Computed values

fluorinated monoclinic HfO2(-111), with 18.3 F per nm², one impact of a neutral 25 eV Ar atom, incident at 55° from the normal, on a line that passes 1.85 Å from F 1.2 Å above the top and 0.91 Å from F 0.9 Å above the top, slab at 0 K, at the moment of the greatest force on the projectile by DFT-r2SCAN (remark: not checked against measurements; one trajectory, not a mean) → potential energy (relative to the slab at rest and the projectile far away) 11.24 eV
hydrogen-terminated silicon (111) surface with one H on each topmost atom, one impact of a neutral 25 eV Ar atom, normal-incidence trajectory, lateral offset 1.72 Å from H (1.5 Å above top) and 1.72 Å from Si (at top), T = 0 K, evaluated when the force on the projectile is greatest by r2SCAN+rVV10 on r2SCAN geometries (remark: not checked against measurements; one trajectory, not a mean) → potential energy (relative to the slab at rest and the projectile far away) 16.51 eV